First-principles data

r2SCAN+rVV10 on rev-vdW-DF2 geometries run on clean Pd(111), ordered monolayer of the thiol C8H18S (R-SH → RS* + ½ H2, R = octyl), molecules packed at 4.36 per nm², 2 to a cell (remark: not checked against measurements; r2SCAN+rVV10's magnetism here may be an artefact) finished: energy of reaction per attached molecule starting from the unfunctionalised substrate and the gas (negative if downhill) = -2.34 eV, bare-substrate work function = 5.34 eV
rev-vdW-DF2 run on clean Al(111), ordered monolayer of the thiol C18H38S (R-SH → RS* + ½ H2, R = octadecyl), molecules packed at 4.15 per nm², 2 to a cell (remark: not checked against measurements; a thicker slab binds a little more weakly) finished: energy of reaction per attached molecule starting from the unfunctionalised substrate and the gas (negative if downhill) = -2.61 eV, energy change per unit area on reaction of the gas with the uncoated surface (negative if energy is released) = -10.8 eV/nm²
optB88-vdW on rev-vdW-DF2 geometries run on clean Ni(111), ordered monolayer of the sulfonic acid C6H6O3S (R-SO3H → RSO3* + ½ H2, R = phenyl), molecules packed at 3.85 per nm², 2 to a cell (remark: not checked against measurements) finished: energy of reaction per attached molecule starting from the unfunctionalised substrate and the gas (negative if downhill) = -1.62 eV
BEEF-vdW on rev-vdW-DF2 geometries run on uncoated RuAl(110) substrate, ordered monolayer of the thiol C12H10S (R-SH → RS* + ½ H2, R = biphenyl-4-yl), molecules packed at 3.99 per nm², 2 to a cell (remark: not checked against measurements; r2SCAN+rVV10's magnetism here may be an artefact) finished: energy of reaction per attached molecule starting from the unfunctionalised substrate and the gas (negative if downhill) = -2.12 eV, bare-substrate work function = 4.91 eV
r2SCAN+rVV10 on rev-vdW-DF2 geometries run on clean Ru(0001), ordered monolayer of the thiol C6H6S (R-SH → RS* + ½ H2, R = phenyl), molecules packed at 3.97 per nm², 2 to a cell (remark: not checked against measurements; a ring has leant over, and binds through its carbons) finished: energy of reaction per attached molecule starting from the unfunctionalised substrate and the gas (negative if downhill) = -2.79 eV
rev-vdW-DF2 run on unpassivated (110) face of rutile-structured SnO2, ordered monolayer of the amine C10H6F17N (R-NH2 → RNH2*, R = 1H,1H,2H,2H-perfluorodecyl), molecules packed at 3.11 per nm², 2 to a cell (remark: not checked against measurements; sensitive to the slab's thickness) finished: energy of reaction per attached molecule starting from the unfunctionalised substrate and the gas (negative if downhill) = -2.38 eV, energy change per unit area on reaction of the gas with the uncoated surface (negative if energy is released) = -7.4 eV/nm²
rev-vdW-DF2 run on bare tetragonal SrTiO3(001), SrO-ended, ordered monolayer of the carboxylic acid C5H10O2 (R-COOH → RCOO* + H*, R = butyl, H* on a surface anion), molecules packed at 3.3 per nm², 1 to a cell (remark: not checked against measurements) finished: energy of reaction per attached molecule starting from the unfunctionalised substrate and the gas (negative if downhill) = -2.48 eV, energy change per unit area on reaction of the gas with the uncoated surface (negative if energy is released) = -8.2 eV/nm²
r2SCAN+rVV10 on rev-vdW-DF2 geometries run on pristine m-ZrO2(-111), ordered monolayer of the thiol C11H24OS (R-SH → RS* + H*, R = 11-hydroxyundecyl, H* on a surface anion), molecules packed at 4.51 per nm², 2 to a cell (remark: not checked against measurements; protons moved, so the layer isn't quite the equation's product) finished: energy of reaction per attached molecule starting from the unfunctionalised substrate and the gas (negative if downhill) = -2.23 eV
rev-vdW-DF2 run on bare TiN(100), ordered monolayer of the carboxylic acid C13H23F3O2 (R-COOH → RCOO* + ½ H2, R = 12,12,12-trifluorododecyl), 3.74 molecules per nm², 1 per cell (remark: not checked against measurements) finished: energy of reaction per attached molecule starting from the unfunctionalised substrate and the gas (negative if downhill) = -3.17 eV, energy change per unit area on reaction of the gas with the uncoated surface (negative if energy is released) = -11.9 eV/nm², bare-substrate work function = 3.20 eV
BEEF-vdW on rev-vdW-DF2 geometries run on clean Ag(111), ordered monolayer of the amine C10H6F17N (R-NH2 → RNH2*, R = 1H,1H,2H,2H-perfluorodecyl), molecules packed at 3.47 per nm², 1 to a cell (remark: not checked against measurements) finished: energy of reaction per attached molecule starting from the unfunctionalised substrate and the gas (negative if downhill) = -1.18 eV, bare-substrate work function = 4.63 eV
BEEF-vdW on rev-vdW-DF2 geometries run on uncoated GaN(10-10) substrate, ordered monolayer of the sulfonic acid C6H6O3S (R-SO3H → RSO3* + H*, R = phenyl, H* on a surface anion), molecules packed at 4.06 per nm², 2 to a cell (remark: not checked against measurements) finished: energy of reaction per attached molecule starting from the unfunctionalised substrate and the gas (negative if downhill) = -3.41 eV
rev-vdW-DF2 run on uncoated ZrN(100) substrate, ordered monolayer of the amine C18H39N (R-NH2 → RNH2*, R = octadecyl), molecules packed at 3.82 per nm², 2 to a cell (remark: not checked against measurements) finished: energy of reaction per attached molecule starting from the unfunctionalised substrate and the gas (negative if downhill) = -2.44 eV, energy change per unit area on reaction of the gas with the uncoated surface (negative if energy is released) = -9.3 eV/nm², bare-substrate work function = 2.72 eV